Calculated properties

Compound & Space group & System & Method & Remark & Result & expt. \\
\hline
WTiGe$_{2}$ & Pmm2, No. 25 & Ga substitutional on Ge (Ga$_{Ge}$) (next to 6 Ge, 2 Ti and 4 W), 25% Ga & LAK & - & N(E) within ~0.4 eV of E$_{F}$ 0.428 states/eV per atom & - \\
α-zirconium & - & (0001) slab, 10.2 Å film & PBEsol & - & N(E) within ~0.2 eV of E$_{F}$ 1.550 states/eV per atom & - \\
tin disulfide & I$\bar{4}$2d, No. 122 & (110) slab, 13.6 Å film & WC & - & E$_{vac}$ − E$_{VBM}$ 6.38 eV & SnS2 (P-3m1): ionisation energy 6.44 eV (single crystal, 300 K, slight surface contamination, possible band bending, XPS) \\
VFeCoSi & F$\bar{4}$3m, No. 216 & - & PBE & - & lattice parameter along the a axis 5.649 angstrom; calculated density 7.140 g/cm^3; average nearest-neighbor distance 2.446 angstrom; mean bond length at the V site for 8-fold coordination 2.446 angstrom & - \\
bcc niobium & - & (111) slab, 5.7 Å film & optB88-vdW & - & N(E) within ~0.2 eV of E$_{F}$ 0.822 states/eV per atom & - \\
Al6As5Sb & P3m1 & Te substituting for As (site 2 of 5), 1 in 20 & r2SCAN+D3(BJ) & - & calculated occupied-unoccupied gap 0.000 eV & - \\
Na$_{9}$Cd$_{2}$Ag$_{16}$ & P$\bar{6}$2m, No. 189 & far pair & r2SCAN & - & N(E) within ~0.4 eV of E$_{F}$ 0.266 states/eV per atom & - \\
SnSi3Ge4 & P1 & neutral Si-on-Ge antisite (site 6 of 8), 32-atom cell, from the pure elements & rev-vdW-DF2 & doubtful: it includes the strain energy of another functional's geometry & defect formation energy 0.03 eV & - \\
Ru$_{2}$GeSi & P2$_{1}$, No. 4 & (001) slab, 4.8 Å film & PBEsol & - & average nearest-neighbor distance 2.428 angstrom; z$_{max}$ − z$_{min}$ of the slab's atomic positions 3.677 angstrom; min. internuclear distance 2.374 angstrom & - \\
NbMoAs$_{2}$ & P2$_{1}$/m, No. 11 & - & PET-MAD-S 1.6 (machine-learned potential) & without LO-TO splitting & highest phonon wavenumber at q = 0 (without LO–TO splitting) 276 1/cm & - \\
InGaSeTe & - & free-standing 2D crystal & PW91 & doubtful & E$_{vac}$ − E$_{VBM}$ 5.10 eV & - \\
In$_{2}$GaAsSb$_{2}$ & P3m1, No. 156 & (11$\bar{2}$0) slab, 6.6 Å film & PBE & - & CBM depth below vacuum 4.42 eV & - \\